La6As3TeSe2 (P-1, #2), neutral lanthanum vacancy defect (Vac_La) (next to 3 As, 1 Se and 2 Te), 36-atom supercell, referenced to the pure elements / PET-OMat-S (machine-learned potential) / E_form 2.99 eV
Mo2Ta (P4/mmm, #123), (110) facet, film 6.7 angstroms in thickness / DFT-PBEsol / calculated VBM–CBM gap 0.00 eV
WTaS3Se, neutral tungsten vacancy defect (Vac_W) in a sheet, periodic cell with 36 atoms / DFT-r2SCAN / z_max − z_min of the atomic positions 3.571 angstrom / average outward displacement of the defect's nearest neighbors 0.059 angstrom / largest displacement of a host atom 0.402 angstrom
W4Ti3, (0001)-cut slab, thickness ≈ 13 Å, indexed as {111} in the underlying cubic cell, Ta substituted for the outermost W / DFT-PBEsol / D(E) averaged from about 0.2 eV below to about 0.2 eV above E_F 1.375 states/eV per atom
hexagonal K3Bi (P63/mmc), S substituting for Bi, 1 in 6 / DFT-PBEsol (remark: doubtful) / total magnetization of the cell 0.258 μ_B / maximum spin magnetic moment on a single atom 0.008 μ_B
ZrTi2CrN4 (P4/mmm, #123), neutral zirconium vacancy defect (Vac_Zr), periodic cell with 32 atoms / DFT-HSE06 / D(E) averaged from about 0.4 eV below to about 0.4 eV above E_F 0.263 states/eV per atom / spin polarization near the Fermi level 10.41 % / maximum spin magnetic moment on a single atom 2.709 μ_B
ordered Ge0.875Si0.125 (Pm, #6), neutral silicon vacancy defect (Vac_Si) (site 1 of 2), silicon-rich, 32 atoms/cell / r²SCAN-L (remark: doubtful: it includes the strain energy of another functional's geometry) / E_form 2.17 eV
BiCu2O4 (I4_1/a, #88) / DFT-r2SCAN (remark: doubtful) / V/N 11.6 Å3/atom
Zn6Zr5Y (Immm, #71), neutral zirconium vacancy defect (Vac_Zr) (site 1 of 3), periodic cell with 24 atoms / DFT-r2SCAN / average outward displacement of the defect's nearest neighbors -0.175 angstrom / largest displacement of a host atom 0.221 angstrom
K2N2F (C2/m), (010) surface, 5.7 Å film / BLYP / γ_surf 0.30 J m-2
NbW (P4/nmm), (100) surface, 11.3 Å film / DFT-r2SCAN / D(E) averaged from about 0.2 eV below to about 0.2 eV above E_F 0.780 states/eV per atom
MoNbN2 (Pmma, #51), neutral molybdenum vacancy defect (Vac_Mo), 32-atom supercell, referenced to the pure elements / DFT-HSE06 (remark: doubtful: it includes the strain energy of another functional's geometry) / E_form 1.66 eV
ordered Ga0.25Al0.75P0.25Sb0.75 (Pm, #6), indium incorporated on the aluminum sublattice (In_Al) (site 1 of 3), 1-in-12 replacement / DFT-r2SCAN / lattice parameter a 6.979 angstrom / lattice parameter b 4.231 angstrom / unit-cell edge length c 7.343 angstrom / mean dopant-site bond length (CN = 4) 2.737 angstrom / ΔV_atom/V_atom 1.132 %
Hf4Zr4MoW3Ir4 (P-43m) / PET-MAD-S 1.6 (machine-learned potential) / V/N 17.9 Å3/atom
AgRh2Si (P4/mmm, #123) / DFT-PBEsol / V/N 13.8 Å3/atom
IrTi2Ge2 (C2/m, #12), antimony incorporated on the germanium sublattice (Sb_Ge) (4-fold site), 1-in-12 replacement / HISS / D(E) averaged from about 0.4 eV below to about 0.4 eV above E_F 0.364 states/eV per atom
BaLi2SiSSe3 (Cm, #8), chlorine incorporated on the selenium sublattice (Cl_Se) (site 1 of 2), 1-in-12 replacement / DFT-PBEsol (remark: doubtful) / calculated largest energy gap near the Fermi level 1.298 eV
Y2TaNbSi2 (P-4m2), neutral Y interstitial, 24-atom cell / DFT-PBEsol / D(E) averaged from about 0.4 eV below to about 0.4 eV above E_F 0.622 states/eV per atom
Sn2Au2Sr (P2_1/m, #11), (010) facet, film 6.9 angstroms in thickness / DFT-HSE06 / E_vac − E_F 3.88 eV
Hf2Pd2Cu2InGa (P-4m2), neutral In-on-Ga antisite, 32-atom cell, from the pure elements / DFT-r2SCAN / E_form 0.16 eV
In2Ga2S3Te (P3m1), neutral In vacancy (site 1 of 2), 32-atom cell / r²SCAN+D4 / calculated largest energy gap near the Fermi level 0.805 eV / calculated energy separation between the highest filled and lowest empty states 0.000 eV
Ga2Cu3NiHf2 (P3m1, #156), (11-20) facet, film 4.1 angstroms in thickness / DFT-HSE06 / E_vac − E_F 4.21 eV
PdNiTe (Pnma), (010) surface, 5.6 Å film / DFT-PBEsol / D(E) averaged from about 0.2 eV below to about 0.2 eV above E_F 0.720 states/eV per atom
Bi2In2Ba2P (C2/m, #12), antimony incorporated on the bismuth sublattice (Sb_Bi), 1-in-8 replacement / DFT-r2SCAN / ΔE_sub -0.09 eV